First-principles data

- SrScInO4 (Cmc21): r2SCAN+D3(BJ)-ATM electron effective mass 0.46 mₑ
- HgZn$_{3}$SSe$_{3}$ (Cm, monoclinic): GLLB-SC electron effective mass 0.10 mₑ
- Sr$_{3}$Ca$_{5}$N$_{4}$F$_{4}$ (Cm, monoclinic): r2SCAN+D3(BJ)-ATM electron effective mass 0.41 mₑ
- Cd$_{4}$SnSiO$_{8}$ (F$\bar{4}$3m, cubic): DFT (PBEsol) electron effective mass 0.20 mₑ